Simulation summary

BaAuSn2Ge [I4mm] | r2SCAN meta-GGA | n(Sn 5p) per atom summed over filled states 2.8 | tin 5p band centre (filled states only, Fermi level at zero) -3.23 eV | n(Ge 4s) per atom summed over filled states 1.6 | germanium 4s band centre (filled states only, Fermi level at zero) -8.63 eV | n(Ge 4p) per atom summed over filled states 3.0 | germanium 4p band centre (filled states only, Fermi level at zero) -3.24 eV
Ni3Ir2B2 [C2/m] | r2SCAN meta-GGA | principal EFG component Vzz at the B site 0.56 ×10²¹ V/m² | electric field gradient asymmetry η at the boron nucleus 0.29 | B quadrupolar coupling magnitude 0.545 MHz | highest-frequency B NQR line 0.276 MHz
LaY2Al3 [P4/mmm] | r2SCAN meta-GGA | formation energy per atom -0.42 eV per atom
Hf3MnCo2 [P4/mmm] | r2SCAN meta-GGA | unscreened Drude plasma energy 4.02 eV | lowest principal unscreened plasma frequency 3.90 eV | lowest-energy plasmon 18.73 eV | solar absorptance αs (opaque) 49 % | visible transmittance T_vis at a film thickness of 10 nm 23 % | spectral extent of optical hyperbolicity 0.00 eV
La4NiBi2 [I4/mmm] | r2SCAN+rVV10 | DOS(EF) 0.84 per eV per atom
Cs3Cd2MnF9 [P-3m1] | r2SCAN+U | calculated VBM–CBM gap 2.92 eV
V3Sb2 [C2/m] | r2SCAN meta-GGA | Fermi-level DOS including spin-orbit effects 0.47 per eV per atom
MnRuRhGa [F-43m] | r2SCAN meta-GGA | n(Ga 4s) per atom summed over filled states 1.2 | gallium 4s band centre (filled states only, Fermi level at zero) -7.30 eV | n(Ga 4p) per atom summed over filled states 2.3 | gallium 4p band centre (filled states only, Fermi level at zero) -3.80 eV